DFT results

When the conversion of surface-bound HCOOH to surface-bound HCOO and one H adatom on Ir(111) with acac preadsorbed at an areal density of 3.1 nm⁻² (1.61 nm² cell, acac: acetylacetonate) is calculated with harmonic transition-state theory on r²SCAN+rVV10//rev-vdW-DF2 (remark: the same calculation in rev-vdW-DF2 missed its lab check on clean surfaces' barriers; the layer rearranges into a lower form than its reference; the layer has a lower arrangement that the search missed; counts from the reactant's rearranged layer; the top may be too high, as its layer is in a higher form than the reactant's; the search may have missed a lower arrangement of the layer), the log10 of the forward rate constant in s⁻¹ at 200 °C is 6.9, the log10 of the forward rate constant in s⁻¹ at 300 °C is 7.7 and the log10 of the forward rate constant in s⁻¹ at 400 °C is 8.3. We ran r²SCAN+rVV10 on rescaled PBEsol geometries on the type-B close-packed step edge with a triangular microfacet on the N-terminated (111) face of TiN (Fm-3m) (unreconstructed, one layer high) (remark: this method missed its lab check; a single point with large forces left, so relaxing it would change the energy; run without spin, though a magnetic state lies lower; may include a rearrangement that the flat terrace's cell can't make; the unreconstructed terrace may be unstable against steps) and found that its isolated-ledge energy per unit length extrapolated from vicinal surfaces with 6.0–13.8 Å wide terraces is -126.3 meV/Å. When the etch step (*N)3Si(NH2) + HF(g) + NH3(g) → (*N)2SiF(NH2) + *NH + NH3(g) (HF breaking the Si-N back bond, with NH3 as the proton's relay) on amorphous Si3N4 functionalized with NH2 (4.3/nm²) and NH (4.3/nm²) (at the Si that starts bonded to N at 1.72, N at 1.75, N at 1.77 and N at 1.77 Å, whose 1.77 Å bond breaks, 1.16 nm² cell) is calculated with transition-state theory on RPBE//r²SCAN+rVV10 (remark: r2SCAN+rVV10 missed its lab check on barriers; a higher saddle may lie on the way; its edge-sharing tetrahedra may be unusually reactive; one patch of a glass that a learned potential made; one site of one small amorphous model; the barrier may be largely the molecule's release from another site; the surface is metastable, as it has a lower form), the log₁₀ of the surface reaction rate constant k (s⁻¹) from the adsorbed state at 25 °C is -22.6, the log₁₀ of the surface reaction rate constant k (s⁻¹) from the adsorbed state at 250 °C is -7.3 and the log₁₀ of the surface reaction rate constant k (s⁻¹) from the adsorbed state at 600 °C is 0.8. We ran optB88-vdW//rev-vdW-DF2 on the reaction SiH2Br2* → SiH2Br* + Br* on Mo(111) (remark: the same calculation in rev-vdW-DF2 missed its lab check; it probably has a faster way to split; the saddle is mainly another motion than the bond's breaking; further bonds break past the saddle) and found that its ETS − EIS, with the adsorbed reactant as initial state is 0.03 eV and its TS energy vs. gas-phase reactant is -0.91 eV. We ran HSE06 (partly with r²SCAN force constants) + T-matrix and Boltzmann transport on interstitial As in zinc-blende BP (F-43m) (charge +1, no free-carrier scattering, 1e20 defects/cm³) (remark: the same calculation in r2SCAN missed its lab check on dopants that give free carriers; from a small supercell, whose images affect the defect strongly) and found that its average phonon-defect scattering rate at 1.5 THz due to force-constant changes only is 0.25 ns⁻¹, its average phonon-defect scattering rate at 2 THz due to force-constant changes only is 0.92 ns⁻¹, its average phonon-defect scattering rate at 3 THz due to force-constant changes only is 7.8 ns⁻¹, its average phonon-defect scattering rate at 4 THz due to force-constant changes only is 96 ns⁻¹, its average phonon-defect scattering rate at 6 THz due to force-constant changes only is 160 ns⁻¹ and its average phonon-defect scattering rate at 8 THz due to force-constant changes only is 130 ns⁻¹. We ran r2SCAN on B migration by the interstitial mechanism in MoSi2 (I4/mmm) (at the highest saddle for diffusion in three dimensions, B next to 4 Si and 2 Mo, host Si displaced off the lattice sites) and found that its Bader charge on B is -0.76 e and its volume of the B atom's Bader basin is 9.8 Å^3. When an O atom (bonded to 2 In and 2 Zn; 3.83 Å from the defect) at an O vacancy holding one H (charge -1; as H on metal; the missing O was bonded to 2 In and 2 Zn; nearest metals Zn at 1.5 Å, In at 1.7 Å, Zn at 2.1 Å, In at 2.5 Å and In at 3.5 Å) in amorphous In-Ga-Zn oxide (In:Ga:Zn = 2:1:3) is calculated with LAK on r²SCAN geometries (remark: such values missed their lab check; a learned potential made the glass; it may ionize in a larger cell; metals trap two of the electrons, and in HSE06 such forms are almost never as stable as charge +1), the NQCC C_Q for ¹⁷O is -2.16 MHz. We ran r²SCAN on r²SCAN+rVV10 geometries on a surface Si atom (bonded to 2 Si and Ge, and to Si of the adsorbate; 0.5 Å below the adsorbate-free surface's top heavy atom) beside reacted Si2H6 (split into SiH3 (on Si) and SiH3 (on Ge)) on Si0.5Ge0.5(100)-p(2×2) (clean, asymmetric-dimer model) (coverage 0.82 per nm²) (remark: one random arrangement of the alloy; other products may be lower) and found that its atoms-in-molecules (AIM) charge on Si in the ground state is -0.01 e and its net Bader charge of the core-ionized silicon atom, core-hole charge included is -1.29 e. When interstitial H in amorphous In-W oxide (In:W = 5:1) (165-atom sample no. 6) is calculated with HSE06 (relaxed in HSE06) + transition-state theory with r²SCAN prefactors (remark: a learned potential made the glass; the activation energy is too high, to judge by measurements on In-Ga-Zn oxides), the log10 of the effective defect diffusivity in cm²/s at 200 °C, Fermi level at the conduction band minimum, including trapping at charge -1 is -15.4 and the log10 of the effective defect diffusivity in cm²/s at 400 °C, Fermi level at the conduction band minimum, including trapping at charge -1 is -10.8. We ran LDA on NaCl-type ZnO with 16.7% Li and 16.7% Y substitution on the cation sublattice (stress-free, one quasi-random Zn32Li8Y8O48 cell) (remark: the same calculation in r2SCAN+rVV10 missed its lab check) and found that its energy difference from the wurtzite phase, E − E_wurtzite is 31.2 meV per formula unit. When Ga on Ni's site in amorphous Ni50Ta50 (mean over sites) is calculated with RPBE on r²SCAN geometries (remark: not checked against measurements; a learned potential made the glass; only 2 sites gave a value), the ΔE_sub, reference: bulk Ga, bulk Ni is 0.12 eV. When zinc-blende-type GaN alloyed with Li and P at cation fractions of 12.5% and 12.5%, respectively (stress-free, one quasi-random Ga36Li6P6N48 cell) is calculated with r2SCAN (remark: not checked against measurements), the energy difference from the wurtzite phase, E − E_wurtzite is -85.1 meV per formula unit. We ran one-shot HSE06 on r²SCAN+rVV10 orbitals and geometries on a free-standing (001) film of 6 cation layers cut from antipolar orthorhombic (Pbca) Hf0.5Zr0.5O2 (indexed on a 10.0 × 5.2 × 5.1 Å cell, Hf and Zr in alternate planes, bare, doped with 1 Ti for Hf per 53 Å² cell, dopants in the outermost cation layer) (remark: not checked against measurements; the k-mesh can miss a band edge) and found that its ionization potential (IP) at the face nearest the dopants is 7.93 eV, its E_vac − E_VBM at the far surface is 7.84 eV, its surface electron affinity on the side of the slab closer to the dopants is 2.87 eV, its electron affinity Eea of the film face away from the dopants is 2.77 eV and its calculated energy gap (counting any surface states) is 5.07 eV. We ran HSE06 on a pair made of a nitrogen monovacancy and a beryllium dopant on a boron site in zinc blende BN (charge +1, spin 1/2, about C3v symmetry, nucleus: B with 4 N at 1.55 to 1.57 Å, 2.57 Å from the atom with the most spin, mean of 3 alike, the lower in isotropic coupling's size of 2 such) (remark: the sign means little, as η is near 1) and found that its boron-11 quadrupole coupling constant (QCC) is 0.33 MHz and its η is 0.93. We ran HSE06 on H interstitial near the o-HfO2(100)/a-SiO2 interface (6.1 Å into the orthorhombic HfO2 from interface 2, bonded to 1 O at charge +1, bonded to 2 Hf at charge -1) (remark: one site in one model; its depth differs with its charge) and found that its net spin polarization N↑ − N↓ in charge state +1 is 0.00 Bohr magnetons, its nearest-neighbor distance of the H atom, to O, charge state +1 is 0.969 Å and its intrinsic atomic orbital charge, H atom, q = +1 is 0.36 e. We ran rev-vdW-DF2 on the band of the Si-O stretch of O bonded to Si and Zr (mixed with the Zr-O stretch of O bonded to Si and Zr; one mode per cell) at the reacting site after the step Zr-O-H* + HfCl4 → Zr-O-HfCl3* + HCl (earlier: ZrCl4 binds at O-H and loses Cl as HCl, then H2O replaces the grafted group's Cl with OH, releasing HCl (three times)) on low-cristobalite SiO2(101) (single-silanol coverage: 4.9 nm⁻²) (1.6 nm² cell) (remark: the product may have lower forms) and found that its mean bond length ⟨r⟩ of the stretching bonds is 1.632 Å. When a scandium dopant on an aluminum site in sapphire (Al2O3) (net spin 0 μB at charge 0 and 1 μB at charge -1) is calculated with HISS (remark: such values missed their lab check), the E_abs for electron photoemission to the conduction band from q = -1 (vertical) is 2.50 eV, the photon energy of vertical emission on hole capture at charge -1, if radiative is 6.95 eV and the vertical excitation energy from the VBM to the defect level, initial charge state 0 is 9.43 eV. We ran rev-vdW-DF2 with HSE06 band edges on a gadolinium dopant on a tin site in Zn2SnO4 (P4_122) (with the pure elements as reservoirs) (remark: the guest's 4f shell is frozen; not checked against measurements) and found that its formation energy ΔEf with the Fermi level at the center of the bandgap is -1.98 eV and its favoured charge state with the Fermi energy at the middle of the band gap is -1 e. When an O atom (in C4H9O; bonded to C, and to Zr of the surface; accepting an H bond from O) of reacted tBuOH (split into C4H9O (on Zr) and H (on O)) on clean m-ZrO2(-111) (coverage 0.75 per nm²) is calculated with r²SCAN ΔSCF on r²SCAN+rVV10 geometries (remark: its lab check passed, but had no case like this; other products may be lower), the binding energy Eb of the oxygen 1s level with respect to the vacuum level of the surface without adsorbates (calibrated to one measured line) is 535.68 eV, the O 1s core-level shift with respect to the substrate line is 0.53 eV, the O 1s CLS in the initial-state approximation, relative to the substrate peak is -0.18 eV and the core-hole screening contribution to the O 1s BE shift relative to the substrate signal is 0.71 eV. When a free-standing (100)-cut membrane of rutile-structured SnO2 (P42/mnm) comprising 6 cationic layers (2×1 cell, with 3 HF taken up on each face per 30 Å² cell) is calculated with r²SCAN+rVV10 (remark: not checked against measurements), the cation interlayer distance d_1,2, counted from the surface and averaged over the two sides of the slab is 2.363 Å, the cation interlayer distance d_2,3, counted from the surface and averaged over the two sides of the slab is 2.371 Å and the cation interlayer distance d_3,4, counted from the surface and averaged over the two sides of the slab is 2.371 Å. When an interstitial iridium atom in 4H-SiC (4H polytype, charge +2, spin 1/2, about Cs symmetry, nucleus: Si with 4 C at 1.87 to 1.88 Å, 3.76 Å from the atom with the most spin) is calculated with DD-PBE0 on HSE06 geometries (remark: this charge is never the stable one; sensitive to the k-mesh), the spin-up minus spin-down electron count in the atom's Voronoi cell is 0.023 electrons. We ran HISS on an O interstitial defect near the Al2O3–GaN(0001) interface (0.0 Å into the GaN from interface 2, the N face, (000-1), of GaN against Al2O3, bonded to 3 Ga at charge +2, bonded to 3 Al at charge -2) (remark: one site in one model; a metastable level in HSE06; not converged with the cell's size; its depth differs with its charge; the same calculation in HSE06 missed its lab check) and found that its defect transition level (-1/-2) above EV of GaN is 1.39 eV. When a single Co adatom on Co(0001) with 1/4 ML of adsorbed Cl is calculated with RPBE (remark: the same calculation in r2SCAN+rVV10 missed its lab check on metal adatoms; the added element's arrangement is assumed; one such structure, met by chance), the adsorption energy from the isolated gas-phase atom, surface-incorporated or rearranged configuration is -3.585 eV. We ran r²SCAN+rVV10 on the band of the Si-Cl stretch of Cl bonded to Si (one mode per cell) at the reacting site after the step BCl3(g) → BCl2* + Cl* (at the two atoms of one dimer (bare Si and bare Si)) on Si(001)-2×1 with all other surface sites capped by H (2.4 nm² cell) (remark: the product may have lower forms) and found that its mean bond length ⟨r⟩ of the stretching bonds is 2.082 Å and its longitudinal interatomic force constant (Cartesian IFC) of the bond is 13.2 eV/Å².